According to HSE06 (partly with r²SCAN force constants) + T-matrix and Boltzmann transport, Al-site C in wurtzite AlN (space group No. 186) (neutral, off-center C, 1 unpaired electron, defect concentration 1×10²⁰ cm⁻³, directionally averaged) (remark: the same calculation in r2SCAN missed its lab check; leaves out scattering by the defect's spin or reorientation) has a reduction of the lattice thermal conductivity at 300 K of 43 % and an added thermal resistivity at 300 K of 2.2 m K/kW. At the HSE06 (partly with r²SCAN force constants) + T-matrix and Boltzmann transport level, Hf-site Si in monoclinic HfO2 (space group No. 14) (charge state -2, free-carrier scattering neglected, defect concentration 1 × 10²⁰ cm⁻³, directionally averaged) (remark: the same calculation in r2SCAN missed its lab check on dopants that give free carriers; the defect's scattering is probably a little low; the host's anharmonic force constants fit less well than usual) shows a reduction of the lattice thermal conductivity at 300 K of 18 % and an added thermal resistivity at 300 K of 17 m K/kW. According to r²SCAN + T-matrix and Boltzmann transport, As-site Se in zinc-blende InAs (space group No. 216) (net charge +1 per defect, number density 1 x 10^20/cm^3, scattering by free charge carriers excluded) (remark: this method missed its lab check on dopants that give free carriers; the defect's scattering is probably a little low; the host's gap nearly or wholly closes in this functional) has a reduction of the lattice thermal conductivity at 300 K of 14 % and an added thermal resistivity at 300 K of 6.6 m K/kW. At the PBEsol (partly with r²SCAN force constants) + T-matrix and Boltzmann transport level, a Zr substitutional in cubic diamond (C) (charge state 0, 1×10²⁰ defects per cm³) (remark: the same calculation in r2SCAN missed its lab check; from a small supercell, whose images affect the defect strongly) shows a reduction of the lattice thermal conductivity at 300 K of 82 % and an added thermal resistivity at 300 K of 1.9 m K/kW. According to HSE06 (partly with r²SCAN force constants) + T-matrix and Boltzmann transport, Ga-site Fe in alpha-Ga2O3 (neutral charge state, spin moment 5 μB, defect density 1×10²⁰ cm⁻³, orientationally averaged) (remark: the same calculation in r2SCAN missed its lab check; leaves out scattering by the defect's spin or reorientation) has a reduction of the lattice thermal conductivity at 300 K of 0.49 % and an added thermal resistivity at 300 K of 0.34 m K/kW. According to r²SCAN + T-matrix and Boltzmann transport, Gd on Ga's site in wurtzite GaN (space group P63mc) (neutral, 1e20 defects/cm³, averaged over directions) (remark: this method missed its lab check) has a reduction of the lattice thermal conductivity at 300 K of 60 % and an added thermal resistivity at 300 K of 6.2 m K/kW. According to PBEsol (partly with r²SCAN force constants) + T-matrix and Boltzmann transport, Mg on C's site in 3C-SiC (space group F-43m) (charge +4, Mg relaxed off the site, like an interstitial beside a vacancy, no free-carrier scattering, 1e20 defects/cm³) (remark: the same calculation in r2SCAN missed its lab check on dopants that give free carriers; the defect's scattering is probably a little low; may not be converged in the phonon mesh; from a small supercell, whose images affect the defect strongly) has a reduction of the lattice thermal conductivity at 300 K of 66 % and an added thermal resistivity at 300 K of 4.0 m K/kW. At the HSE06 (partly with r²SCAN force constants) + T-matrix and Boltzmann transport level, Si-site vanadium in zinc-blende Ge0.5Si0.5 (modeled as ordered, net defect charge -1 e, 2S = 2, defects at 1 × 10²⁶ m⁻³, scattering by free carriers omitted) (remark: the same calculation in r2SCAN missed its lab check on dopants that give free carriers; leaves out scattering by the defect's spin or reorientation; from a small supercell, whose images affect the defect strongly; the real, disordered material conducts heat much less well) shows a reduction of the lattice thermal conductivity at 300 K of 62 % and an added thermal resistivity at 300 K of 12 m K/kW.